First-principles data

r2SCAN ΔSCF on HSE06 geometries run on a-ZrO2-coated a-Al2O3, O atom (bonded to 3 Al at 1.77 to 1.84 Å; 2.6 Å from the defect's centre; 3.8 Å into the amorphous Al2O3 from the other interface) at an O vacancy (charge +2; 5.2 Å into the amorphous Al2O3 from the interface) in a stack (remark: atoms' shifts narrowly missed their lab check; one small model of the interface; includes a wider rearrangement of the stack) finished: O 1s BE shift vs. the same atom without the defect = 0.55 eV
LAK ΔSCF on r2SCAN geometries run on indium gallium oxide (amorphous, 1 In per 2 Ga), O atom (neighbours Ga at 1.91 Å (which has 4 O), Ga at 1.93 Å (5 O), In at 2.05 Å (5 O); 1.44 Å from the defect) at an O vacancy (charge +2; the missing O was bonded to 1 In and 2 Ga; nearest metals Ga at 1.7 Å, Ga at 2.0 Å, In at 2.5 Å, Ga at 3.0 Å and Ga at 3.0 Å) (remark: not checked against measurements; a learned potential made the glass; without the cell's charged background, about 0.2 eV higher per unit of positive charge) finished: O 1s core-level binding energy shift relative to the O average in the defect-free film = 0.58 eV